We ran r²SCAN on lithium hexahydridoplatinate(IV) (space group Fm-3m) and found that its Bader charge of H is -0.28 e.